Calculated properties

When the monoclinic Ra2AuI3 (101) surface (P21/m) is calculated with r2SCAN+rVV10, the surface energy is 0.33 J/m². We ran r2SCAN on the orthorhombic Co2NiSi6 (051) surface (Immm) (non-spin-polarized) and found that its surface energy is 1.75 J/m². When the (01-12) surface of SrMg2N2 (P-3m1) is calculated with r2SCAN+rVV10, the surface energy is 1.20 J/m². When the cubic Ta3Be2Si (211) surface (Fd-3m) is calculated with r2SCAN, the surface energy is 2.53 J/m². We ran r2SCAN on the (20-1) surface of GdIn7Se19S (P21) and found that its surface energy is 0.04 J/m². When a (201)-oriented surface of cubic HfOS (hafnium oxysulfide) (P213) is calculated with r2SCAN+rVV10, the surface energy is 1.36 J/m². When the (010) surface of PbCd2O4 (Pbam) is calculated with r2SCAN, the surface energy is 0.93 J/m². We ran r2SCAN on the orthorhombic MgGaAl (100) surface (Pnma) and found that its surface energy is 0.83 J/m². We ran r2SCAN+rVV10 on the (40-3) surface of LaTa2O6 (C2/m) and found that its surface energy is 1.11 J/m². We ran r2SCAN on the orthorhombic TiNiCu2 (201) surface (Pmmn) (non-spin-polarized) and found that its surface energy is 1.91 J/m². When the orthorhombic Gd3In5 (001) surface (Cmcm) is calculated with r2SCAN, the surface energy is 1.03 J/m². When the tetragonal LiTiSiO4 (001) surface (P4122) is calculated with r2SCAN, the surface energy is 1.33 J/m².